| crystal | space group | system | theory | remark | result |
|---|---|---|---|---|---|
| CuFeCo4Se8 | I-4m2 | - | r2SCAN | not the ground state; doubtful | mean density of states in a window of roughly ±0.4 eV centred on E_F 0.358 states/eV per atom; near-E_F spin polarization -12.59 % |
| VIrCoGa | F-43m, No. 216 | neutral Vac_{Ir}, supercell of 32 atoms | mBEEF | - | mean density of states in a window of roughly ±0.4 eV centred on E_F 0.483 states/eV per atom; near-E_F spin polarization 61.04 %; cell spin magnetic moment 13.01 Bohr magnetons; maximum site-projected spin moment 1.617 Bohr magnetons |
| Sc3Ti5N8 | R-3m | - | PBEsol | - | mean density of states in a window of roughly ±0.4 eV centred on E_F 0.346 states/eV per atom |
| CdZnI4 | P-4m2, No. 115 | Ga_{Zn}, 1 in every 4 substituted | PBEsol | doubtful | cell spin magnetic moment 0.000 Bohr magnetons; maximum site-projected spin moment 0.000 Bohr magnetons |
| V3C | Pmmn | neutral V vacancy (15-fold site), 32-atom cell, C-rich | r2SCAN | - | E_form 3.12 eV |
| Cs4MgAs2 | R-3m, No. 166 | - | PET-OMAD-S+D3(BJ) (machine-learned potential) | - | bulk modulus B_0 14 GPa |
| GaAs | - | Sb_{Ga}, 12.5% Sb doping | LAK | doubtful | cell spin magnetic moment 0.120 Bohr magnetons; maximum site-projected spin moment 0.017 Bohr magnetons |
| Hg2ZnSTe2 | Cm, No. 8 | Sb_{Te} (site 2 of 4), 1 in every 12 substituted | PBEsol | - | ΔE_sub 0.84 eV |
| CdZnO2 | Cm, No. 8 | Sn_{Cd} (site 4 of 4), 1 in every 8 substituted | HSE06 | doubtful: it includes the strain energy of another functional's geometry | ΔE_sub 0.23 eV |
| InAl3P3As | P1 | Ge substituting for Al (site 2 of 3), 1 in 12 | LDA | - | calculated largest gap near E_F 1.322 eV; calculated energy of the lowest unoccupied state relative to the highest occupied state 0.000 eV |
| Pt7Ag2 (0001) | P-31m, No. 162 | thickness t = 20.7 Å | rev-vdW-DF2 | - | mean density of states in a window of roughly ±0.2 eV centred on E_F 1.165 states/eV per atom |
| BaV2P2 | I4/mmm, No. 139 | S_{P}, 1 in every 10 substituted | MVS | - | mean density of states in a window of roughly ±0.4 eV centred on E_F 0.629 states/eV per atom |